{"compound": "monoclinic IGZO", "space_group": "P2/m", "system": "Li_Zn-V_O pair, Ga and Zn ordered in rows, charge 0, spin 1/2, on the O site with 3 In and 1 Zn at a mean 2.12 Å, about Cs symmetry, nucleus: Li with 4 O at 1.91 to 2.00 Å, part of the defect, 3.93 Å from the atom with the most spin", "method": "hybrid DFT (HSE06)", "remark": "this charge is never the stable one", "⁷Li principal hyperfine coupling constant of smallest magnitude [MHz]": -0.38, "⁷Li A-tensor eigenvalue with the second-largest absolute value [MHz]": -0.40, "⁷Li principal hyperfine coupling constant of largest magnitude [MHz]": 1.88}